r2SCAN run on o-HfO2 (Pca2_1), substitutional carbon on the oxygen site, on the O site with 4 Hf neighbours at a mean 2.18 Å, net spin 0 μB at charge +6 and 1 μB at charge +5, in a metastable form at charge +5 (remark: it has rearranged away from the named sites; one charge is never the lowest (negative U); an unsure charge correction; a lower structure may be missing; from an extrapolated curve; such barriers missed their lab check, and real ones can be far lower) finished: classical e⁻ capture barrier (CCD curve crossing, q_initial = +6) = 0.11 eV, nonradiative electron capture barrier in the Marcus approximation, charge state +6 before capture = 0.06 eV, ΔE_b for h⁺ capture (Marcus), initial charge state +5 = 1.21 eV
DD-r2SCAN run on ordered Hf0.5Zr0.5O2 (Pc), substitutional lanthanum on the hafnium site, net spin 1 μB at charge 0 and 0 μB at charge -1 (remark: the same atoms are lower as another defect; the host also self-traps holes; from an extrapolated curve; such barriers missed their lab check, and real ones can be far lower) finished: classical activation energy for hole capture at charge -1, from the CC diagram = 0.00 eV, ΔE_b for h⁺ capture (Marcus), initial charge state -1 = 0.01 eV
HISS run on 4H-SiC (P63mc), interstitial C next to interstitial C, net spin 0 μB at charge +2 and 1 μB at charge +1 (remark: from an extrapolated curve; such barriers missed their lab check, and real ones can be far lower) finished: classical e⁻ capture barrier (CCD curve crossing, q_initial = +2) = 1.47 eV
DD-r2SCAN run on monoclinic ZrO2 (P2_1/c), substitutional nitrogen on the oxygen site, on the O site with 4 Zr neighbours at a mean 2.21 Å, net spin 1 μB at charge 0 and 0 μB at charge -1, in a metastable form at charge 0 (remark: one charge is never the lowest (negative U); the host also self-traps holes; such barriers missed their lab check, and real ones can be far lower) finished: classical activation energy for hole capture at charge -1, from the CC diagram = 0.17 eV, ΔE_b for h⁺ capture (Marcus), initial charge state -1 = 0.09 eV